Compound, Symmetry, System, Method, Result, lab value
trigonal VHfTaS6, P3m1, [1-100] axis strained uniaxially by +2%, PBE+D3(BJ), "electronic DOS in a window of about ±0.2 eV centered on the Fermi energy 0.355 states/eV per atom; degree of spin polarisation around EF 41.04 %; max. atomic spin moment ms 1.131 Bohr magnetons; strain-induced change in total energy 3.049 meV per atom; σ (uniaxial, tension positive) 2.682 GPa", -
orthorhombic Ta2WMoP4, Pmm2, [100] axis strained uniaxially by +1%, r2SCAN, "electronic DOS in a window of about ±0.2 eV centered on the Fermi energy 0.432 states/eV per atom; strain-induced change in total energy 1.126 meV per atom; σ (uniaxial, tension positive) 2.409 GPa", -
cubic Pt3Fe, Pm-3m, with the lattice vectors of Ni3Fe, PW91, electronic DOS in a window of about ±0.2 eV centered on the Fermi energy 1.091 states/eV per atom; average electron speed at the Fermi level 3.725 10⁵ m/s; degree of spin polarisation around EF -30.94 %; max. atomic spin moment ms 2.419 Bohr magnetons, "unstrained Pt3Fe (Cu3Au type, Pm-3m): ordered moment 3.3 μB (for Fe, atomically ordered, neutron diffraction)"
hexagonal VN, P6_3/mmc, -, PBEsol, electronic DOS in a window of about ±0.2 eV centered on the Fermi energy 0.465 states/eV per atom; average electron speed at the Fermi level 2.757 10⁵ m/s; energy relative to the rock-salt phase -91.84 meV per atom, -